Calculated properties

Formula; Space group; Method; Remark; Result
La₄SnSbSe₂; P2/m, #10; r2SCAN+rVV10; -; "elastic constant C44 49.9 GPa; elastic constant C55 50.1 GPa; elastic constant C66 37.6 GPa; elastic constant C15 -22.6 GPa; elastic constant C25 18.9 GPa; elastic constant C35 0.9 GPa"
RbRhF₆; R3̄, #148; r2SCAN meta-GGA; -; net magnetic moment μ 0.0 μB/atom
MoMnGe; I4/mmm, #139; r2SCAN meta-GGA; -; "CIELAB lightness L* 75; redness (a*) -3; color parameter b* 2; C* 4"
Y₅AlS₄; I4/m, #87; r2SCAN meta-GGA; -; elastic constant C16 22.4 GPa
Ca₂MgPd₄Sb₃; P4̄m2, #115; r2SCAN meta-GGA; metallic, and in good metals electrons carry most of the heat; "Pugh ratio (K/G) 4.51; longitudinal sound velocity 3.97 km/s; shear wave velocity 1.64 km/s; average acoustic velocity 1.86 km/s; Debye temperature T_D 198 K; minimum lattice thermal conductivity κ_min 0.52 W m⁻¹ K⁻¹"
K₄HgPu₃O₁₂; P1̄, #2; r2SCAN+U; -; ΔE_f -2.3 eV atom⁻¹
HfCu₄Be; R3m, #160; r2SCAN meta-GGA; -; ρλ product along the least favorable axis 82.1 ×10⁻¹⁶ Ω m²
Zr5Pb3P; P63/mcm; r2SCAN meta-GGA; -; "elastic constant C11 216 GPa; elastic constant C12 73.8 GPa; elastic constant C13 60.7 GPa; elastic constant C33 170 GPa; elastic constant C44 64.3 GPa"